trigonal Mn<sub>2</sub>NaP<sub>2</sub> [No. 164]
functional: r²SCAN
ρ: 3.37 g cm⁻³
ΔE vs. competing phases: 59 meV atom⁻¹
cohesive energy (E<sub>coh</sub>): 3.45 eV atom⁻¹
D(E<sub>F</sub>): 0.27 per eV per atom

tetragonal Ba<sub>2</sub>TeBr<sub>2</sub>Cl [No. 139]
functional: PBE
ρ: 4.31 g cm⁻³
ΔE vs. competing phases: 66 meV atom⁻¹
cohesive energy (E<sub>coh</sub>): 3.76 eV atom⁻¹

cubic MgPbCs<sub>2</sub>F<sub>6</sub> [No. 225]
functional: PBE
ρ: 5.41 g cm⁻³
ΔE vs. competing phases: 4 meV atom⁻¹
cohesive energy (E<sub>coh</sub>): 4.15 eV atom⁻¹

trigonal Hf<sub>4</sub>N<sub>5</sub>I [No. 164]
functional: PBE
ρ: 10.22 g cm⁻³
cohesive energy (E<sub>coh</sub>): 6.71 eV atom⁻¹